Calculated properties

We ran r²SCAN on RbZn3F9 (space group P6/mmm) and found that its nearest neighbours (Zn–F) is 1.92 Å and its nearest neighbours (Rb–F) is 3.21 Å.
When CuTiO3 (space group P-1) is calculated with r²SCAN, the elastic constant (C11) is 310 GPa, the elastic constant (C12) is 138 GPa, the elastic constant (C13) is 113 GPa, the elastic constant (C22) is 246 GPa, the elastic constant (C23) is 87.4 GPa and the elastic constant (C33) is 271 GPa.
When Ba2MgHfSe5 (space group Cmc2_1) is calculated with r2SCAN+rVV10, the energy above hull is 45 meV/atom, the cohesive energy is 4.84 eV/atom, the density is 5.69 g/cm³ and the formation energy with spin-orbit coupling is -1.900 eV/atom.
We ran r²SCAN on BaCN2 (space group R-3m) and found that its density is 3.60 g/cm³. When BaCN2 (orthorhombic, Pn21a or Pnma) is measured, the density is 3.11 g/cm³ (single crystal, X-ray density, X-ray diffraction).
When ZrAgInGa (space group Pmmm) is calculated with r²SCAN, the bulk modulus is 104 GPa.
We ran r²SCAN on Cu4AgAu3 (space group I4/mmm) and found that its formation energy is -0.02 eV per atom.
When La4MgAg (space group P4/mmm) is calculated with r²SCAN, the width of hyperbolic range is 0.00 eV and the mean interband ε2 from 800 to 2500 nm is 40.
When CaAg4Sb2 (space group R-3m) is calculated with r²SCAN, the states at the Fermi level per eV per atom of its element (Ca 3d) is 0.17, the states at the Fermi level per eV per atom of its element (Ag 4d) is 0.018, the states at the Fermi level per eV per atom of its element (Sb 5s) is 0.007 and the states at the Fermi level per eV per atom of its element (Sb 5p) is 0.17.